Computed values

hybrid DFT (HSE06) run on ordered In0.125Al0.875N (space group Cm), boron substitutional on aluminum, alloy with ordered site occupancy, 4b crystallographic site with 4 adjacent nitrogen atoms, 1.89 Å away on average finished: emission width at 300 K (electron capture at charge +1) = 0.64 eV
r2SCAN-D4//ωB97X-D3(BJ) run on reactant complex of the gas-phase ligand exchange Ru(C2H5)Cp(CO)2 + AlH(CH3)2 → RuHCp(CO)2 + Al(C2H5)(CH3)2, 2S+1 = 1 (remark: not checked against measurements) finished: enthalpy at 298 K relative to the separated reactants = -12.7 kJ/mol
r2SCAN ΔSCF on r2SCAN+rVV10 geometries run on clean (10-10) surface of GaN, Hf atom (in Cl3Hf; bonded to 3 Cl, and to 2 N and Ga of the surface) of the adsorbed product of the step HfCl4 → HfCl3* + Cl*, coverage = 1.01/nm2 (remark: not checked against measurements; the product may have lower forms; less sure for a transition metal in a compound) finished: initial-state part of the Hf 4f7/2 shift (relative to Hf bonded to 4 Cl in gaseous HfCl4) = -0.43 eV
LAK on r2SCAN geometries run on amorphous GaZnO_x (Ga/Zn = 1/1), Zn atom (bonded to 5 O; 3.14 Å from the defect) at an O vacancy (charge 0; the missing O was bonded to 3 Ga; nearest metals Ga at 1.5 Å, Ga at 1.7 Å, Ga at 2.7 Å, Zn at 3.1 Å and Zn at 3.2 Å) (remark: such values missed their lab check; a learned potential made the glass) finished: quadrupole coupling C_Q of ⁶⁷Zn = 12.9 MHz
transition-state theory on HSE06-D3(BJ)//r2SCAN+rVV10 with a ωB97M-V cluster correction run on otherwise chlorine-terminated Si(001) 2x1 surface with rebonded SB-type steps, reaction CH3* + H* → CH4(g) (recombinative desorption) at two neighbouring rebonded atoms at a step's foot (Si-CH3 and Si-H), 4.73 nm² supercell (remark: r2SCAN+rVV10 missed its lab check on barriers; a state with two lone dangling bonds may have a lower, spin-polarized form) finished: log10 of the rate constant of crossing the barrier in s⁻¹ (400 °C) = -10.8, log10 of the rate constant of crossing the barrier in s⁻¹ (600 °C) = -5.3, log10 of the rate constant of crossing the barrier in s⁻¹ (800 °C) = -1.8, log10 of the rate constant of crossing the barrier in s⁻¹ (1000 °C) = 0.6
r2SCAN-D4//ωB97X-D3(BJ) run on gaseous Ga(NEt2)2, name: bis(diethylamido)gallium (remark: not checked against measurements) finished: vertical ionization energy = 6.52 eV, adiabatic ionization energy = 5.67 eV, vertical electron affinity = 0.83 eV, adiabatic electron affinity = 1.49 eV, anion vertical detachment energy = 1.73 eV
optB88-vdW//rev-vdW-DF2 run on Langmuir–Hinshelwood step Al(CH3)3* + WCl5* → Al(CH3)3Cl* + WCl4* on W(110) (remark: the same calculation in rev-vdW-DF2 missed its lab check; only an estimate, as no saddle converged) finished: activation barrier from the separately adsorbed reactants = 0.19 eV
r2SCAN+rVV10 run on one Sb atom on free-standing monolayer 1H-WS2 with one W vacancy, at its deepest site finished: distance from the sheet's mid-plane = 0.00 Å, Bader charge of Sb = 1.44 e, Hirshfeld moment of Sb = 0.01 μB, net spin moment = 1 μB, shortest Sb-S distance = 2.51 Å, shortest Sb-W distance = 3.12 Å
PBEsol ΔSCF on HSE06 geometries run on SiO2-covered Si(001) (model #3), mean line of the regular O atoms inside the amorphous SiO2 in a stack (remark: one small model of the interface) finished: core-level O 1s binding energy (from the valence band maximum of Si, calibrated to one measured line) = 532.79 eV
ωB97M-V//r2SCAN+rVV10 run on amorphous Si3N4 surface with 4.3 NH2 nm⁻² and 4.3 NH nm⁻², reaction C2F3O2* + H2 → CF3COOH + H* at a full inhibitor layer of CF3COOH (bound by CF3COOH + NH2* → C2O2F3* + NH3; 3.4 per nm²), surface cell area 1.16 nm² (remark: r2SCAN+rVV10 missed its lab check on layers' densities and losses; its edge-sharing tetrahedra may be unusually reactive; one patch of a glass that a learned potential made; the slab has a lower form) finished: activation barrier (from the adsorbed state) = 2.23 eV, transition-state energy (relative to the separated reactants) = 2.10 eV, reaction energy (from the separated reactants to the adsorbed products) = 0.33 eV, reaction energy (from the separated reactants to the separated products) = 1.16 eV, desorption energy of the gaseous product = 0.83 eV
transition-state theory on PBEsol with r2SCAN+rVV10's prefactor run on single Ir adatom at an A-type step on Ir(111) with 50% Si in the edge row, at every other site (remark: the same calculation in r2SCAN+rVV10 missed its lab check on barriers; the added element's arrangement is assumed; the prefactor is assumed, and may be tenfold off; only a scale, as the barrier is under 3 kT) finished: rate per path of descending the step by exchange (25 °C) = 7e+11 s⁻¹, rate per path of descending the step by exchange (100 °C) = 9.4e+11 s⁻¹, rate per path of descending the step by exchange (250 °C) = 1.3e+12 s⁻¹, rate per path of descending the step by exchange (400 °C) = 1.6e+12 s⁻¹
HSE06-D3(BJ)//r2SCAN+rVV10 run on bare GaAs(001)-c(4×4) (β structure), reaction Zn(CH3)2(g) → ZnCH3* + CH3* (dissociative adsorption) at the two atoms of one dimer (bare As and bare As), at the center dimer of a dimer block, 1.28 nm² supercell (remark: not checked against measurements) finished: adsorption energy before reaction (negative if bound) = -0.60 eV
r2SCAN + Boltzmann transport with a constant relaxation time run on tetragonal CaSi2, geometry optimized at the r²SCAN level (remark: this method missed its lab check on Hall coefficients for a constant mean free path) finished: ordinary weak-field Hall coefficient at 295 K (negative if electron-like) (field along a) = 2.17 ×10⁻¹⁰ m³/C, ordinary weak-field Hall coefficient at 295 K (negative if electron-like) (field along c) = 1.90 ×10⁻¹⁰ m³/C, ordinary weak-field Hall coefficient at 295 K (negative if electron-like) (averaged over directions) = 2.08 ×10⁻¹⁰ m³/C
r2SCAN-D4/SMD//B3LYP-D4 with no outer waters and a literature proton hydration energy run on proton dissociation step [AuCl(H2O)3]^2+ <=> [AuCl(OH)(H2O)2]^+ + H^+ in water (remark: the same calculation in ωB97M-V/SMD missed its lab check; the method's mean absolute error on like measurements is 4.0 log units) finished: pKa at 25 °C = -15.6
harmonic transition-state theory on r2SCAN+rVV10//rev-vdW-DF2 run on reaction Hf(HN(CH3)2)(N(CH3)2)2(NH)* → Hf(N(CH3)2)2(NH)* + HN(CH3)2* on Hf/N-terminated HfN(100) (remark: the same calculation in rev-vdW-DF2 missed its lab check on barriers; the program warned about an electronic state) finished: log10 of the forward rate constant in s⁻¹ (200 °C) = 0.6, log10 of the forward rate constant in s⁻¹ (300 °C) = 2.7, log10 of the forward rate constant in s⁻¹ (400 °C) = 4.2, log10 of the backward rate constant in s⁻¹ (300 °C, per site at unit coverages) = 2.2
r2SCAN+rVV10 run on clean Ru(0001), reaction Ru(EtCp)2 → C14H17Ru* + H* (by C-H scission; Ru(EtCp)2 = bis(ethylcyclopentadienyl)ruthenium) at a full inhibitor layer of diethyl sulfide (bound by Et2S → C2H5S* + C2H5*; 2.5 per nm²), less one molecule per cell,, surface cell area 1.57 nm² (remark: not checked against measurements; the inhibitors move aside, over an unknown barrier) finished: reaction energy (from the separated reactants to the adsorbed products) = -0.90 eV
r2SCAN + Boltzmann transport with a constant mean free path run on high-pressure monoclinic NbS3, structure optimized with r2SCAN, axes chosen so that c > a > b (remark: not checked against measurements; without dispersion, so weakly bound layers or chains may lie too far apart) finished: transverse orbital magnetoresistance Δρ/ρ (averaged over three axes, with field times mean free path at 100 T nm) = 2.5 %, transverse orbital magnetoresistance Δρ/ρ (averaged over three axes, with field times mean free path at 1000 T nm) = 150 %, longitudinal orbital magnetoresistance Δρ/ρ (averaged over three axes, with field times mean free path at 100 T nm) = 1.3 %, longitudinal orbital magnetoresistance Δρ/ρ (averaged over three axes, with field times mean free path at 1000 T nm) = 37 %
scalar-relativistic r2SCAN run on In + Ba system (two neutral atoms in free space), lowest-energy electronic state found finished: highest occupied orbital energy (0.8 Å apart) = -3.32 eV, highest occupied orbital energy (0.9 Å apart) = -2.71 eV, highest occupied orbital energy (1 Å apart) = -2.54 eV, highest occupied orbital energy (1.1 Å apart) = -2.81 eV, highest occupied orbital energy (1.2 Å apart) = -2.94 eV, highest occupied orbital energy (1.3 Å apart) = -2.98 eV
RPBE//rev-vdW-DF2 run on elementary step CHCHCHCHCCH* → CHCHCHCCH* + CH* on θ-CuAl2(001) with Al termination (remark: not checked against measurements) finished: reaction energy (each species adsorbed separately) = -0.15 eV
RPBE//rev-vdW-DF2 run on surface reaction AlH(CH3)Cl_ads → AlHCl_ads + CH3_ads on Al3Ti(110), Al termination (remark: this method puts whole depositions too far uphill) finished: reaction energy (each species adsorbed separately) = 0.34 eV
r2SCAN+rVV10//rev-vdW-DF2 run on the reaction Al(iPr-amd)I2* → Al(iPr-amd)I* + I* on Al/Co-terminated CoAl(110), iPr-amd: N,N'-diisopropylacetamidinate (remark: the same calculation in rev-vdW-DF2 missed its lab check; the program warned about an electronic state; the slab's lower magnetic state isn't used) finished: energy of the transition state relative to the gas-phase reactant = -3.65 eV
B2GP-PLYP-D3(BJ)//ωB97X-D3(BJ) run on MoCl3⁻ formation by electron attachment to gas-phase MoCl3I with loss of a neutral iodine atom (remark: not checked against measurements) finished: thermochemical threshold energy at 0 K = -0.03 eV
PBEsol ΔSCF on r2SCAN geometries run on TiN(001)/m-HfO2(010)/TiN(001) stack with 3.7 extra O atoms per nm², O atom (bonded to 1 Al at 1.84 Å and 2 Hf at 2.04 to 2.22 Å; bonded to the added Al; 2.0 Å into the monoclinic HfO2(010) from the electrode's outer plane) at Al on Ti's site (in the electrode's outer plane) in a stack (remark: atoms' shifts narrowly missed their lab check; one small model of the interface; the shift's zero is unsure by a few tenths of an eV) finished: core-level O 1s binding-energy shift (relative to the mean line 3 to 5.5 Å from the metal in the monoclinic HfO2(010) without the defect) = -0.22 eV, initial-state part of the O 1s shift (relative to the mean line 3 to 5.5 Å from the metal in the monoclinic HfO2(010) without the defect) = -0.17 eV, final-state (screening) part of the O 1s shift (relative to the mean line 3 to 5.5 Å from the metal in the monoclinic HfO2(010) without the defect) = -0.05 eV
DFT (r2SCAN) run on D022 Al3V, Al3Ti-type structure (remark: not checked against measurements) finished: product ρλ of resistivity and mean free path (constant mean free path, along a) = 113 ×10⁻¹⁶ Ω m², product ρλ of resistivity and mean free path (constant mean free path, along c) = 64.4 ×10⁻¹⁶ Ω m², product ρλ of resistivity and mean free path (constant mean free path, averaged over directions) = 90.2 ×10⁻¹⁶ Ω m²